* monoclinic ordered Ge0.75Si0.25O2 (P2), (001) plane strained biaxially by -1%: PBE (remark: doubtful) hole mass (harmonic mean over directions) 0.914 m_e
* cubic Ba2TiSnO6 (Fm-3m): LDA energy of formation -3.17 eV per atom
* orthorhombic VTiGe2Si2 (F222): rev-vdW-DF2 calculated band gap 0.00 eV
* tetragonal ordered In0.5Al0.5Sb (P-4m2): PET-MAD-S 1.6 (machine-learned potential) lowest optical phonon at the zone centre (negative if imaginary) 49.01 cm⁻¹
* tetragonal ordered Hf0.5Zr0.5C (P4/mmm), uniaxially strained by -2.4% along [001]: PW91 density of states within about 0.2 eV of the Fermi level 0.137 states/eV per atom
* rhombohedral TiHf3C3N (R3m), (0001) plane strained biaxially by -1%: PBE lattice constant a 3.195 Å, lattice constant c 31.54 Å, density 11.31 g/cm³, mean distance to the nearest neighbour 2.239 Å, shortest distance from Ti to its first shell of neighbours 2.201 Å, longest distance from Ti to its first shell of neighbours 2.243 Å
* monoclinic CrAlB3 (Cm), (001) plane strained biaxially by -2%: PBEsol (remark: doubtful) density of states within about 0.2 eV of the Fermi level 0.172 states/eV per atom
* orthorhombic KScTi2O6 (Pmm2), at 15 gigapascals: PBE calculated band gap 3.06 eV